{"formula": "SrIBr", "sg": "P-3m1", "xc": "vdW-DF-cx", "density [g/cm³]": 4.00, "energy above competing phases [meV/atom]": 75}
{"formula": "CsSc3Ru2Sn", "sg": "I4/mmm", "xc": "r2SCAN", "density [g/cm³]": 5.56, "energy above competing phases [meV/atom]": 69, "cohesive energy [eV/atom]": 4.58, "states at Fermi level [per eV per atom]": 0.58}